DFT results

Formula, Symmetry, System, Theory, Remark, Result
Ba2SrTeO6, R-3, electrons, r2SCAN + SOC, -, maximum S²σ/τ at 300 K for abs(S) ≥ 100 μV/K 2.8 ×10¹⁰ W/(m K² s); maximum S²σ/τ at 600 K for abs(S) ≥ 100 μV/K 7.7 ×10¹⁰ W/(m K² s); maximum S²σ/τ at 900 K for abs(S) ≥ 100 μV/K 25 ×10¹⁰ W/(m K² s)
K3Nb3Si2O13, P-62c, -, DFT (r2SCAN), has imaginary modes; without LO-TO splitting, highest phonon wavenumber at q = 0 (without LO–TO splitting) 1131 cm^-1